Computed values

formula & system & functional & remark & result \\
\hline
gaseous CH3CF2 & name: 1,1-difluoroethyl radical & PBE0-D3(BJ)//ωB97X-D3(BJ) & - & adiabatic ionization energy 7.77 eV \\
gaseous SF2Cl & name: chlorodifluorosulfur & ωB97M-V//ωB97X-D3(BJ) & - & adiabatic ionization energy 8.05 eV; adiabatic electron affinity 3.49 eV \\
gaseous AlHCl & name: chlorohydridoaluminium & r²SCAN-D4//ωB97X-D3(BJ) & - & adiabatic ionization energy 7.59 eV \\
gaseous PN & name: phosphorus mononitride & r²SCAN-D4//ωB97X-D3(BJ) & not checked against measurements & adiabatic ionization energy 11.73 eV; vertical electron affinity 0.26 eV; adiabatic electron affinity 0.39 eV; anion vertical detachment energy 0.43 eV \\
gaseous VBr & name: vanadium monobromide & CCSD(T)//ωB97X-D3(BJ) & not checked against measurements & adiabatic ionization energy 7.35 eV; vertical electron affinity 1.27 eV \\
gaseous Co(CO)(NO)(PH3) & name: carbonyl(nitrosyl)(phosphine)cobalt & ωB97M-V//ωB97X-D3(BJ) & not checked against measurements; spin-contaminated & adiabatic ionization energy 6.70 eV; vertical electron affinity 0.54 eV; adiabatic electron affinity 0.95 eV \\
gaseous AlMe(tBu) & name: (tert-butyl)(methyl)aluminium & r²SCAN-D4//ωB97X-D3(BJ) & - & adiabatic ionization energy 6.11 eV \\
gaseous WCl3 & name: tungsten trichloride & CCSD(T)//ωB97X-D3(BJ) & not checked against measurements; a ground state's spin is unsure & adiabatic ionization energy 8.25 eV \\
gaseous CF2ClCF2Cl & name: 1,2-dichlorotetrafluoroethane & r²SCAN-D4//ωB97X-D3(BJ) & not checked against measurements; DFT may falsely share the charge between the ion's pieces & adiabatic ionization energy (the cation is much stretched) 11.01 eV \\
gaseous Si(SiH3)Cl2 & name: dichloro(silyl)silicon & B2GP-PLYP-D3(BJ)//ωB97X-D3(BJ) & - & adiabatic ionization energy 7.22 eV \\
gaseous Ni(MeCp) & name: (methylcyclopentadienyl)nickel & B2GP-PLYP-D3(BJ)//ωB97X-D3(BJ) & this method's mean absolute error is over its lab check's limit; a ground state's spin is unsure & adiabatic ionization energy 7.19 eV \\
gaseous Re(OH)2 & name: dihydroxorhenium & CCSD(T)//ωB97X-D3(BJ) & not checked against measurements; a ground state's spin is unsure & adiabatic ionization energy 7.60 eV; vertical electron affinity 0.61 eV \\
gaseous Ru(Me-amd)2 & name: bis(N,N'-dimethylacetamidinato)ruthenium & B2GP-PLYP-D3(BJ)//ωB97X-D3(BJ) & not checked against measurements; a ground state's spin is unsure & adiabatic ionization energy 6.02 eV \\
gaseous HfCl2(StBu) & name: (tert-butanethiolato)dichlorohafnium & ωB97M-V//ωB97X-D3(BJ) & not checked against measurements & adiabatic ionization energy (the cation is rearranged) 6.37 eV \\
gaseous AlHEt & name: ethylhydridoaluminium & r²SCAN-D4//ωB97X-D3(BJ) & - & adiabatic ionization energy 6.66 eV \\
gaseous Ge2H6 & name: digermane & r²SCAN-D4//ωB97X-D3(BJ) & not checked against measurements & adiabatic ionization energy 9.20 eV \\